{"compound": "OH⁻ attack on Ge(GeH3)2(SiH3)–H (molecular model of SiGe) in water with rupture of the Ge–H bond", "system": "3 extra explicit H2O, [etchant] = 1 M, direct route, no adduct", "method": "ωB97M-V/C-PCM//B3LYP-D4", "remark": "this method missed its lab check", "Gibbs energy change ΔG for forming the prereaction complex from the separated reactants at 25 °C [kJ mol⁻¹]": 43.9, "Gibbs energy with respect to the infinitely separated reactants of the intermediate with the bond cleaved and a new group attached to the centre at 25 °C [kJ mol⁻¹]": 121.4, "ΔG of TS2 vs. separated reactants (H transfer, 25 °C) [kJ mol⁻¹]": 122.4, "ΔG of the product complex vs. separated reactants (25 °C) [kJ mol⁻¹]": 27.6}
{"compound": "reaction of Si(NHSiH3)2(OH)-NHSiH3 (SiN cluster model) with liquid water to break the Si-N bond", "system": "direct mechanism in pure water, no adduct, 3 extra explicit H2O", "method": "ωB97M-V/C-PCM//B3LYP-D4", "remark": "this method missed its lab check", "Gibbs energy change ΔG for forming the prereaction complex from the separated reactants at 25 °C [kJ mol⁻¹]": 18.7, "Gibbs energy at 25 °C of the activated complex (formation of Si–O, rupture of Si–N, 3 hydrogen transfers) taking the separated reactants as zero [kJ mol⁻¹]": 106.6, "ΔG of the product complex vs. separated reactants (25 °C) [kJ mol⁻¹]": -10.7}
{"compound": "HF-mediated Sn–O bond scission in the SnO2 model cluster Sn(OH)3-OSn(OH)3 in water", "system": "2 added explicit waters, c(etchant) = 1 mol/L, via initial addition of the new group to the metal", "method": "r2SCAN-D4/SMD//B3LYP-D4", "remark": "this method missed its lab check; includes the metal's uptake of water; the metal may hold too few waters; forms with a further bridge, which can be much lower, were left out", "Gibbs energy change ΔG for forming the prereaction complex from the separated reactants at 25 °C [kJ mol⁻¹]": -46.6, "free energy of TS1 (Sn–F formation with H transfer) relative to the isolated reactants at 25 °C [kJ mol⁻¹]": -43.2, "free energy at 25 °C of the intermediate with the bond unbroken and a new non-aqua ligand on the metal centre, relative to the isolated reactants [kJ mol⁻¹]": -107.5, "ΔG_TS2 relative to the free reactants (Sn-O breaking, T = 25 °C) [kJ mol⁻¹]": -64.6, "ΔG of the product complex vs. separated reactants (25 °C) [kJ mol⁻¹]": -68.0}
{"compound": "oxidation of the Ge–H bond in the germanium cluster model Ge(GeH3)(OH)2-H by HO2⁻ in water", "system": "microsolvated by 3 additional H2O, c(etchant) = 1 mol/L, oxidation in multiple steps", "method": "LC-ωPBE-D3(BJ)/SMD//B3LYP-D4", "remark": "this method missed its lab check", "Gibbs energy change ΔG for forming the prereaction complex from the separated reactants at 25 °C [kJ mol⁻¹]": 10.1, "free energy of TS1 (Ge–O formation with H transfer) relative to the isolated reactants at 25 °C [kJ mol⁻¹]": 31.3, "Gibbs energy of the addition intermediate at 25 °C measured from the isolated reactants [kJ mol⁻¹]": 25.6, "G_rel of TS2 (H–O formation, Ge–H and O–O scission, 25 °C, zero at isolated reactants) [kJ mol⁻¹]": 131.8, "ΔG of the product complex vs. separated reactants (25 °C) [kJ mol⁻¹]": -369.7}
{"compound": "the aqueous cleavage of the Si-O bond of Si(OH)-O at a corner of the prism Si6O9, on the edge between its two triangles, whose other corners bear H (a cluster model of SiO2) by water", "system": "3 further explicit waters, in pure water, associative path", "method": "PBE0-D3(BJ)/SMD//B3LYP-D4", "remark": "this method missed its lab check", "Gibbs energy change ΔG for forming the prereaction complex from the separated reactants at 25 °C [kJ mol⁻¹]": 10.5, "ΔG‡(TS1) vs. separated reactants (Si–O formation, 25 °C) [kJ mol⁻¹]": 50.9, "Gibbs free energy of the first intermediate (adduct) relative to the separated reactants at 25 °C [kJ mol⁻¹]": 45.0, "ΔG of the second intermediate vs. separated reactants (adduct, 25 °C) [kJ mol⁻¹]": 72.5, "G(TS3) − G(separated reactants) at 25 °C for Si–O bond breaking with 2 H transfers [kJ mol⁻¹]": 94.1, "ΔG of the product complex vs. separated reactants (25 °C) [kJ mol⁻¹]": 6.8}
{"compound": "Al-O bond breaking by HF2⁻(aq) in Al2O3 modeled as an AlF2(H2O)-OAl(OH)2(H2O) cluster", "system": "3 added explicit waters, c(etchant) = 1 mol/L, via initial addition of the new group to the metal", "method": "ωB97M-V/SMD//B3LYP-D4", "remark": "this method missed its lab check; includes the metal's uptake of water; the metal may hold too few waters; forms with a further bridge, which can be much lower, were left out", "Gibbs energy change ΔG for forming the prereaction complex from the separated reactants at 25 °C [kJ mol⁻¹]": -10.5, "ΔG‡(TS1) vs. separated reactants (Al–F formation, 25 °C) [kJ mol⁻¹]": 2.3, "Gibbs free energy of the first intermediate (bond intact, new non-water ligand on the metal) relative to the separated reactants at 25 °C [kJ mol⁻¹]": -57.0, "Gibbs energy change from the separated reactants to transition state 2 (formation of the Al–F bond accompanied by hydrogen transfer) at 25 °C [kJ mol⁻¹]": -30.8, "ΔG of the second intermediate vs. separated reactants (bond intact, new ligand other than H2O on the metal, 25 °C) [kJ mol⁻¹]": -69.6, "Gibbs free energy change from the isolated reactants to transition state 3 (aluminum–oxygen bond scission) at 25 °C [kJ mol⁻¹]": -40.7}
{"compound": "the aqueous cleavage of the Si-N bond of SiF3-NHSiH3 (a cluster model of silicon nitride) by OH⁻ with N(CH3)4⁺", "system": "3 further explicit waters, etchant at 1 mol/L, its parts already together, associative path", "method": "LC-ωPBE-D3(BJ)/SMD//B3LYP-D4", "remark": "this method missed its lab check", "Gibbs energy change ΔG for forming the prereaction complex from the separated reactants at 25 °C [kJ mol⁻¹]": 6.6, "free energy of TS1 (Si–O formation with H transfer) relative to the isolated reactants at 25 °C [kJ mol⁻¹]": 21.3, "Gibbs free energy of the first intermediate (adduct) relative to the separated reactants at 25 °C [kJ mol⁻¹]": -78.2, "ΔG of TS2 vs. separated reactants (H transfer, 25 °C) [kJ mol⁻¹]": -18.5, "ΔG of the second intermediate vs. separated reactants (adduct, 25 °C) [kJ mol⁻¹]": -23.7, "Gibbs energy ΔG at 25 °C of the third intermediate (an adduct) referenced to infinitely separated reactants [kJ mol⁻¹]": -36.4}
{"compound": "cleavage of the Ge-H bond in GeH(GeH3)2-H (Ge cluster model) by aqueous HF2⁻", "system": "1 further explicit water, etchant at 1 mol/L, direct path with no adduct", "method": "ωB97M-V/C-PCM//B3LYP-D4", "remark": "this method missed its lab check; with so few waters the separated reactants lie too high, so the etchant seems too reactive", "Gibbs energy change ΔG for forming the prereaction complex from the separated reactants at 25 °C [kJ mol⁻¹]": 40.3, "free energy change at 25 °C from the separate reactants to the transition state for Ge-F bond making, Ge-H bond breaking and H transfer [kJ mol⁻¹]": 140.4, "ΔG of the product complex vs. separated reactants (25 °C) [kJ mol⁻¹]": 23.4}
{"compound": "aqueous-phase reaction of HF with GeH(GeH3)2–OH (germanium cluster model) that breaks the Ge–O bond", "system": "3 additional explicit water molecules, 1 M etchant, associative mechanism", "method": "LC-ωPBE-D3(BJ)/SMD//B3LYP-D4", "remark": "this method missed its lab check", "Gibbs energy change ΔG for forming the prereaction complex from the separated reactants at 25 °C [kJ mol⁻¹]": 13.1, "relative Gibbs free energy of TS1 (Ge-F bond forming and 4 H transfers, 25 °C, separated reactants set to zero) [kJ mol⁻¹]": 64.0, "Gibbs energy of the addition intermediate at 25 °C measured from the isolated reactants [kJ mol⁻¹]": 11.3, "ΔG of the product complex vs. separated reactants (25 °C) [kJ mol⁻¹]": 14.9}
{"compound": "the aqueous cleavage of the Ga-P bond of Ga(OH)2(H2O)-PH2 (a cluster model of GaP) by acid hydrolysis with H3O⁺", "system": "2 further explicit waters, etchant at 1 mol/L, hydrolysis", "method": "ωB97M-V/SMD//B3LYP-D4", "remark": "this method missed its lab check; includes the metal's uptake of water; the metal may hold too few waters", "Gibbs energy change ΔG for forming the prereaction complex from the separated reactants at 25 °C [kJ mol⁻¹]": -27.1, "Gibbs energy of the first transition state relative to the separated reactants (3 H transfers, 25 °C) [kJ/mol]": 43.5, "ΔG of the product complex vs. separated reactants (25 °C) [kJ mol⁻¹]": -20.1}
{"compound": "aqueous-phase splitting by the OH⁻ ion of the In–N linkage in the [In(OH)3–NH2]⁻ cluster representing InN at high pH", "system": "hydrolytic pathway, 1 M etchant, 3 added explicit waters", "method": "DLPNO-CCSD(T)/CBS//B3LYP-D4 plus ωB97M-V/SMD solvation", "remark": "this method missed its lab check; continuum solvation is poor at so high a charge; includes the metal's uptake of water; the metal may hold too few waters", "Gibbs energy change ΔG for forming the prereaction complex from the separated reactants at 25 °C [kJ mol⁻¹]": -27.2, "Gibbs free energy of activation for In–N bond cleavage at 25 °C relative to the separated reactants [kJ mol⁻¹]": -7.1, "ΔG of the product complex vs. separated reactants (25 °C) [kJ mol⁻¹]": -20.9}
{"compound": "aqueous cleavage of the Si-O bond of Si(CH3)3-OSi(OH)3 (a cluster model of a silylated oxide or low-k film) by water (helped by H3PO4)", "system": "3 extra explicit H2O, [etchant] = 1 M, direct route, no adduct", "method": "r2SCAN-D4/SMD//B3LYP-D4", "remark": "this method missed its lab check", "Gibbs energy change ΔG for forming the prereaction complex from the separated reactants at 25 °C [kJ mol⁻¹]": 18.6, "Gibbs free energy of the transition state (Si–O formation, Si–O cleavage and 2 H transfers) relative to the separated reactants at 25 °C [kJ mol⁻¹]": 95.8, "ΔG of the product complex vs. separated reactants (25 °C) [kJ mol⁻¹]": 12.1}
{"compound": "Si–O bond cleavage in Si(OH)3-OAl(OH)2(H2O) (aluminum silicate cluster model) by HF2⁻ in aqueous solution", "system": "3 additional explicit water molecules, 1 M etchant, associative mechanism", "method": "ωB97M-V/SMD//B3LYP-D4", "remark": "this method missed its lab check; includes the metal's uptake of water; the metal may hold too few waters; forms with a further bridge, which can be much lower, were left out", "Gibbs energy change ΔG for forming the prereaction complex from the separated reactants at 25 °C [kJ mol⁻¹]": -15.0, "free energy of TS1 (Si–F formation with H transfer) relative to the isolated reactants at 25 °C [kJ mol⁻¹]": 36.9, "Gibbs free energy of the first intermediate (adduct) relative to the separated reactants at 25 °C [kJ mol⁻¹]": 27.8, "G_rel of the 2nd TS (3 H transfers, T = 25 °C, zero at isolated reactants) [kJ mol⁻¹]": 37.7, "ΔG of the second intermediate vs. separated reactants (adduct, 25 °C) [kJ mol⁻¹]": 4.6, "Gibbs free energy change from the isolated reactants to transition state 3 (silicon–oxygen bond scission) at 25 °C [kJ mol⁻¹]": 12.9}
{"compound": "the aqueous cleavage of the Sn-O bond of Sn(OH)3-OSi(OH)3 (a cluster model of a silicate of Sn) by H2O2 (keeping its O-O bond)", "system": "3 further explicit waters, etchant at 1 mol/L, a path on which the metal first binds the new group", "method": "PBE0-D3(BJ)/SMD//B3LYP-D4", "remark": "this method missed its lab check; includes the metal's uptake of water; the metal may hold too few waters; forms with a further bridge, which can be much lower, were left out", "Gibbs energy change ΔG for forming the prereaction complex from the separated reactants at 25 °C [kJ mol⁻¹]": -33.5, "ΔG‡(TS1) vs. separated reactants (Sn–O formation, 25 °C) [kJ mol⁻¹]": -10.5, "Gibbs free energy of the first intermediate (bond intact, new non-water ligand on the metal) relative to the separated reactants at 25 °C [kJ mol⁻¹]": -21.3, "G_rel of the 2nd TS (2 H transfers, T = 25 °C, zero at isolated reactants) [kJ mol⁻¹]": 0.4, "ΔG of the second intermediate vs. separated reactants (bond intact, new ligand other than H2O on the metal, 25 °C) [kJ mol⁻¹]": -6.3, "Gibbs free energy change from the isolated reactants to transition state 3 (tin–oxygen bond scission) at 25 °C [kJ mol⁻¹]": 13.9}
{"compound": "aqueous cleavage of the Si-O bond of SiF3-OAs(OH)2 (a cluster model of arsenic-doped oxide) by acid hydrolysis with H3O⁺", "system": "3 additional explicit water molecules, 1 M etchant, associative mechanism", "method": "ωB97M-V/C-PCM//B3LYP-D4", "remark": "this method missed its lab check; probably too high, as the hydronium must stay beside the bond", "Gibbs energy change ΔG for forming the prereaction complex from the separated reactants at 25 °C [kJ mol⁻¹]": 40.2, "ΔG‡(TS1) vs. separated reactants (Si–O formation, 25 °C) [kJ mol⁻¹]": 52.4, "Gibbs free energy of the first intermediate (adduct) relative to the separated reactants at 25 °C [kJ mol⁻¹]": 47.8, "ΔG of TS2 vs. separated reactants (H transfer, 25 °C) [kJ mol⁻¹]": 72.7, "ΔG of the second intermediate vs. separated reactants (adduct, 25 °C) [kJ mol⁻¹]": 73.3, "Gibbs energy ΔG at 25 °C of the third intermediate (an adduct) referenced to infinitely separated reactants [kJ mol⁻¹]": 55.1}
{"compound": "cleavage of the Si–Si bond in the Si cluster model Si(OH)3-SiH3 by aqueous F⁻", "system": "4 additional explicit water molecules, 1 M etchant, associative mechanism", "method": "LC-ωPBE-D3(BJ)/SMD//B3LYP-D4", "remark": "this method missed its lab check", "Gibbs energy change ΔG for forming the prereaction complex from the separated reactants at 25 °C [kJ mol⁻¹]": 11.7, "ΔG‡(TS1) vs. separated reactants (Si–F formation, 25 °C) [kJ mol⁻¹]": 47.7, "Gibbs free energy of the first intermediate (adduct) relative to the separated reactants at 25 °C [kJ mol⁻¹]": 29.0, "Gibbs free energy of TS2 (Si–Si bond cleavage) relative to the separated reactants at 25 °C [kJ mol⁻¹]": 65.0, "Gibbs free energy change at 25 °C from the separated reactants to the second intermediate, with the bond broken and a new group bonded to the central atom [kJ mol⁻¹]": 38.9, "Gibbs free energy of TS3 (H transfer) relative to the separated reactants at 25 °C [kJ mol⁻¹]": 36.9}
{"compound": "OH⁻ attack on GeH(SiH3)(OH)–H (molecular model of SiGe) in water with rupture of the Ge–H bond", "system": "3 additional explicit water molecules, 1 M etchant, associative mechanism", "method": "ωB97M-V/SMD//B3LYP-D4", "remark": "this method missed its lab check", "Gibbs energy change ΔG for forming the prereaction complex from the separated reactants at 25 °C [kJ mol⁻¹]": 15.4, "free energy of TS1 (Ge–O formation with H transfer) relative to the isolated reactants at 25 °C [kJ mol⁻¹]": 40.1, "Gibbs free energy of the first intermediate (adduct) relative to the separated reactants at 25 °C [kJ mol⁻¹]": 32.0, "Gibbs free energy change at 25 °C from the separated reactants to the second intermediate, with the bond broken and a new group bonded to the central atom [kJ mol⁻¹]": 87.1, "Gibbs free energy of TS3 (H transfer) relative to the separated reactants at 25 °C [kJ mol⁻¹]": 92.7, "ΔG of the product complex vs. separated reactants (25 °C) [kJ mol⁻¹]": 7.2}
{"compound": "HF-mediated Si–Ge bond scission in the SiGe model cluster SiHF2-GeH3 in water", "system": "3 additional explicit water molecules, 1 M etchant, associative mechanism", "method": "ωB97M-V/SMD//B3LYP-D4", "remark": "this method missed its lab check", "Gibbs energy change ΔG for forming the prereaction complex from the separated reactants at 25 °C [kJ mol⁻¹]": 28.6, "Gibbs free energy of the first intermediate (adduct) relative to the separated reactants at 25 °C [kJ mol⁻¹]": 16.0, "ΔG_TS2 relative to the free reactants (Si-Ge breaking, T = 25 °C) [kJ mol⁻¹]": 64.1, "Gibbs free energy change at 25 °C from the separated reactants to the second intermediate, with the bond broken and a new group bonded to the central atom [kJ mol⁻¹]": 45.2, "G(TS3, 2 H transfers) − ΣG(isolated reactants) at 25 °C [kJ mol⁻¹]": 53.4, "ΔG of the product complex vs. separated reactants (25 °C) [kJ mol⁻¹]": -83.6}
{"compound": "the aqueous oxidation of the Si-Si bond of Si(OH)-Si across the dimer of a nine-atom cage cut from Si(100) and capped with H (a cluster model of silicon) by peracetic acid", "system": "3 further explicit waters, etchant at 1 mol/L, multistep oxidation", "method": "PBE0-D3(BJ)/SMD//B3LYP-D4", "remark": "this method missed its lab check", "Gibbs energy change ΔG for forming the prereaction complex from the separated reactants at 25 °C [kJ mol⁻¹]": 8.1, "Gibbs energy of the addition intermediate at 25 °C measured from the isolated reactants [kJ mol⁻¹]": 69.2, "ΔG(TS2) vs. separated reactants (Si–O forming, Si–Si and O–O breaking, 25 °C) [kJ mol⁻¹]": 70.5, "ΔG of the product complex vs. separated reactants (25 °C) [kJ mol⁻¹]": -474.5}
{"compound": "the aqueous cleavage of the Si-Ge bond of SiH2(OH)-Ge(SiH3)3 (a cluster model of SiGe) by OH⁻", "system": "3 further explicit waters, etchant at 1 mol/L, direct path with no adduct", "method": "LC-ωPBE-D3(BJ)/SMD//B3LYP-D4", "remark": "this method missed its lab check", "Gibbs energy change ΔG for forming the prereaction complex from the separated reactants at 25 °C [kJ mol⁻¹]": -11.5, "free energy of TS1 with respect to the isolated reactants at 25 °C (Si–O bond forming, Si–Ge bond breaking, hydrogen transfer) [kJ mol⁻¹]": 54.1, "Gibbs energy with respect to the infinitely separated reactants of the intermediate with the bond cleaved and a new group attached to the centre at 25 °C [kJ mol⁻¹]": -35.1, "ΔG of TS2 vs. separated reactants (H transfer, 25 °C) [kJ mol⁻¹]": -7.3, "ΔG of the product complex vs. separated reactants (25 °C) [kJ mol⁻¹]": -69.1}
{"compound": "cleavage of the Si–Si bond in the Si cluster model SiH(SiH3)2-SiH3 by HF in water", "system": "3 extra explicit H2O, [etchant] = 1 M, direct route, no adduct", "method": "LC-ωPBE-D3(BJ)/SMD//B3LYP-D4", "remark": "this method missed its lab check", "Gibbs energy change ΔG for forming the prereaction complex from the separated reactants at 25 °C [kJ mol⁻¹]": 30.4, "Gibbs energy of activation Δ‡G at 25 °C referenced to the separated reactants (Si–F bond making, Si–Si bond breaking, 3 hydrogen transfers) [kJ mol⁻¹]": 132.0, "ΔG of the product complex vs. separated reactants (25 °C) [kJ mol⁻¹]": -24.2}
{"compound": "Si–O bond cleavage in Si(OH)3-OZr(OH)3 (zirconium silicate cluster model) by OH⁻ in aqueous solution", "system": "3 additional explicit water molecules, 1 M etchant, associative mechanism", "method": "PBE0-D3(BJ)/SMD//B3LYP-D4", "remark": "this method missed its lab check; includes the metal's uptake of water; the metal may hold too few waters; forms with a further bridge, which can be much lower, were left out", "Gibbs energy change ΔG for forming the prereaction complex from the separated reactants at 25 °C [kJ mol⁻¹]": -58.6, "ΔG‡(TS1) vs. separated reactants (Si–O formation, 25 °C) [kJ mol⁻¹]": 24.5, "Gibbs free energy of the first intermediate (adduct) relative to the separated reactants at 25 °C [kJ mol⁻¹]": 14.7, "ΔG of the second intermediate vs. separated reactants (adduct, 25 °C) [kJ mol⁻¹]": -9.0, "Gibbs free energy change from the isolated reactants to transition state 3 (silicon–oxygen bond scission) at 25 °C [kJ mol⁻¹]": 5.3, "ΔG of the product complex vs. separated reactants (25 °C) [kJ mol⁻¹]": -39.3}
{"compound": "neutral aqueous hydrolysis of GeH(SiH3)2–SiH3 (a cluster mimicking SiGe) at the Ge–Si bond", "system": "direct mechanism in pure water, no adduct, 3 extra explicit H2O", "method": "ωB97M-V/SMD//B3LYP-D4", "remark": "this method missed its lab check", "Gibbs energy change ΔG for forming the prereaction complex from the separated reactants at 25 °C [kJ mol⁻¹]": 21.2, "Gibbs energy at 25 °C of the activated complex (formation of Ge–O, rupture of Ge–Si, 4 hydrogen transfers) taking the separated reactants as zero [kJ mol⁻¹]": 200.9, "ΔG of the product complex vs. separated reactants (25 °C) [kJ mol⁻¹]": 33.3}
{"compound": "OH⁻ attack on Si(OSiH3)(SiH3)2–H (molecular model of native silicon oxide) in water with rupture of the Si–H bond", "system": "3 additional explicit water molecules, 1 M etchant, associative mechanism", "method": "ωB97M-V/SMD//B3LYP-D4", "remark": "this method missed its lab check", "Gibbs energy change ΔG for forming the prereaction complex from the separated reactants at 25 °C [kJ mol⁻¹]": 36.5, "Gibbs energy of the addition intermediate at 25 °C measured from the isolated reactants [kJ mol⁻¹]": 7.1, "ΔG‡ of TS2 measured from the separated reactants at 25 °C (Si–H scission and 2 H transfers) [kJ mol⁻¹]": 36.4, "ΔG of the product complex vs. separated reactants (25 °C) [kJ mol⁻¹]": -92.1}